DFT results

| compound | symmetry | functional | calculated band gap [eV] | measured |
|---|---|---|---|---|
| monoclinic ScGaNb$_{2}$O$_{8}$ | Cm | HSE | 4.89 | - |
| trigonal As$_{2}$Te$_{3}$ | P$\bar{3}$m1 | r2SCAN+rVV10 | 0.30 | As2Te3 (amorphous): optical gap = 0.83 eV (298 K, Tauc gap) |